## cubic Os3Al (Fm-3m, #225)
PBEsol results
frequency of the lowest Γ-point optical mode (negative values denote imaginary frequencies): 152.5 cm^-1

## cubic VWMoRu (F-43m, #216)
LDA results
frequency of the lowest Γ-point optical mode (negative values denote imaginary frequencies): 135.1 cm^-1

## monoclinic NaCrTiS4 (Cm, #8), P = 2.5 GPa
PBEsol results
frequency of the lowest Γ-point optical mode (negative values denote imaginary frequencies): 71.98 cm^-1

## C49 HfGe2, -1.5% biaxial strain parallel to (001)
r2SCAN results
frequency of the lowest Γ-point optical mode (negative values denote imaginary frequencies): 71.51 cm^-1